monoclinic I₆LuSb (space group C2), Br_I (site 3 of 3), substituted fraction x = 1/24 / r²SCAN+D3(BJ) / theoretical largest eigenvalue gap in the neighborhood of the Fermi level 2.647 eV / theoretical energy of the lowest unoccupied state relative to the highest occupied state 2.647 eV
rhombohedral CI₁₂Zr₆ (space group R-3) / HSE06 / theoretical largest eigenvalue gap in the neighborhood of the Fermi level 1.258 eV / theoretical energy of the lowest unoccupied state relative to the highest occupied state 0.725 eV
Rb2MgZnF6 (space group P4/mmm) / evGW@r²SCAN / theoretical largest eigenvalue gap in the neighborhood of the Fermi level 11.01 eV / theoretical energy of the lowest unoccupied state relative to the highest occupied state 11.01 eV
PbGe2Br6, sheet / HISS / theoretical largest eigenvalue gap in the neighborhood of the Fermi level 3.478 eV / theoretical energy of the lowest unoccupied state relative to the highest occupied state 3.478 eV
RuCd2C6N6 (space group P-31m) / GW (G₀W₀@HSE06) / theoretical largest eigenvalue gap in the neighborhood of the Fermi level 4.731 eV / theoretical energy of the lowest unoccupied state relative to the highest occupied state 4.731 eV
tetragonal Cl₄KMgRb (space group I4mm), Sb_Mg, substituted fraction x = 1/5 / DD-RSH-CAM (remark: doubtful) / theoretical largest eigenvalue gap in the neighborhood of the Fermi level 4.027 eV
triclinic Ga₂HgSe₃Te (space group P1), Ag_Hg, substituted fraction x = 1/5 / DD-r²SCANH / theoretical largest eigenvalue gap in the neighborhood of the Fermi level 1.259 eV / theoretical energy of the lowest unoccupied state relative to the highest occupied state 0.341 eV / total magnetization of the cell 1 μ_B / largest local spin magnetic moment μ_spin 0.281 μ_B
KLaO2 (space group P63/mmc), Au substituting for K, 1 in 8 / DD-r²SCANH / theoretical largest eigenvalue gap in the neighborhood of the Fermi level 6.115 eV / theoretical energy of the lowest unoccupied state relative to the highest occupied state 6.115 eV